Calculated properties

Compound  Space group  Functional  Mass that the first step takes up as Cu [%]
ZnMoN₂  P6₃mc  r²SCAN  6.7
Y₃Zr₂N₄  P-3m1  r²SCAN  5.9